DFT results

Ag2BeSiS4 (space group I-4), antisite silicon on the sulfur sublattice by r2SCAN with HSE06 band edges (remark: further charges may be stable) -> (-2/-1) charge transition level above the VBM 2.97 eV, (-2/-1) charge transition level below the CBM 0.41 eV